DFT results

1. underdense amorphous InGaZnO₄ of density 5.53 g/cm³, O atom (bonded to 1 In, 1 Ga and 2 Zn; 2.71 Å from the defect) at an O vacancy holding one H (charge +1; as H on metal; the missing O was bonded to 1 Ga and 3 Zn; nearest metals Ga at 1.9 Å, Zn at 2.1 Å, Zn at 2.7 Å, Zn at 3.3 Å and Zn at 3.4 Å): DFT-r2SCAN (remark: such values missed their lab check; a learned potential made the glass) ¹⁷O quadrupolar coupling constant C_Q 2.73 MHz, quadrupolar asymmetry 0.47